Simulation summary

LAK on r2SCAN geometries predicts that an In atom (neighbours O at 2.07, 2.07, 2.15, 2.16 and 2.29 Å; nearest metal Ga at 2.91 Å; 2.43 Å from the defect) at an O vacancy (charge +1; the missing O was bonded to 3 In; nearest metals In at 2.1 Å, In at 2.3 Å, In at 2.4 Å, Ga at 3.6 Å and Zn at 3.7 Å) in low-density amorphous structure of InGaZnO₄ at 5.53 grams per cubic centimetre (remark: a learned potential made the glass; this form is never the stable one in HSE06) has a s-orbital spin population in the atom's PAW sphere of 0.004 electrons, a p-orbital spin population in the atom's PAW sphere of 0.001 electrons and an on-site d spin population (PAW sphere) of 0.002 electrons. PBE0-D3(BJ)/SMD//B3LYP-D4 with 12 explicit outer waters gives the aqueous equilibrium [SbF3(H2O)2] + F⁻ ⇌ [SbF4(H2O)]⁻ + H2O (remark: the same calculation in ωB97M-V/SMD missed its lab check; the method's mean absolute error on like measurements is 2.2 log units) a log₁₀ K_bind (25 °C) of 1.8.